Calculated properties

Calculations on K3Sc3TeSe5 [Cm] with r2SCAN meta-GGA (remark: doubtful) yield a me* of 0.71 m0.
Calculations on MgZnSiS4 [Imma] with DD-PBE0 yield a computed energy gap of 1.80 eV.